Calculated properties

non-crystalline InGaZnO4 formed by cooling at 3 kelvin per picosecond, Ga atom (bonded to 4 O; 3.83 Å from the defect) at interstitial H (charge -1; as H on metal; nearest metals Ga at 1.7 Å, Zn at 1.8 Å, Ga at 2.5 Å, In at 2.9 Å and In at 3.2 Å); HSE06 on r2SCAN geometries (remark: such values missed their lab check; a learned potential made the glass; usually not the lowest form at this charge); ⁷¹Ga quadrupole coupling constant (C_Q): 11.3 MHz
amorphous SiO2 with 4.1 OH/nm², reaction O-H* + AlMe2(OiPr) → O-AlMe(OiPr)* + CH4 (AlMe2(OiPr) = isopropoxodimethylaluminium), surface cell area 1.45 nm², p = 10 Pa; transition-state theory on r2SCAN+rVV10 (remark: this method missed its lab check on sticking probabilities; one patch of a glass that a learned potential made; the adsorbed and transition states count from slightly different forms of the surface; the slab has a lower form; with estimated vibrations); log10 of the prefactor of the reaction from the adsorbed state in s⁻¹ at 250 °C: 13.1; log k (base 10, k in s⁻¹) for the surface reaction from the adsorbed state at 250 °C: 6.9
loss of one H from SiH2OC(CF3)(CHC(CF3)(O))* to form SiHOC(CF3)(CHC(CF3)(O))* and H* on ruthenium (0001); r2SCAN+rVV10//rev-vdW-DF2 (remark: the same calculation in rev-vdW-DF2 missed its lab check); activation energy (Ea) relative to the adsorbed reactant state: 0.07 eV
clean Si(100)-p(2×2) with buckled dimers, surface Si atom (bonded to 3 Si, and to C of the adsorbate; 0.4 Å below the adsorbate-free surface's top heavy atom) beside intact adsorbed CO2, coverage 0.85 × 10¹⁴ cm⁻²; r2SCAN on r2SCAN+rVV10 geometries; Si Bader charge (ground state): 0.55 e; Si Bader charge (core-hole state, incl. hole charge): -0.87 e
Mo(110) slab with a p(2×1) array of O adatoms in threefold-coordinated hollows (½ monolayer), Si atom (bonded to 3 H and N; Si-N 1.75 Å) of intact adsorbed trisilylamine, coverage 0.89 × 10¹⁴ cm⁻²; r2SCAN ΔSCF on r2SCAN+rVV10 geometries (remark: not checked against measurements; at best metastable, as a reacted form is lower); Si 2p3/2 binding energy plus the adsorbate-free surface's work function, minus the 2p3/2 binding energy of Si bonded to 3 H and N in gaseous SiH3(NSi2H6): -0.78 eV; initial-state part of the Si 2p3/2 shift (relative to Si bonded to 3 H and N in gaseous SiH3(NSi2H6), after adding the adsorbate-free surface's work function): 0.90 eV; final-state (screening) part of the Si 2p3/2 shift (relative to Si bonded to 3 H and N in gaseous SiH3(NSi2H6), after adding the adsorbate-free surface's work function): -1.68 eV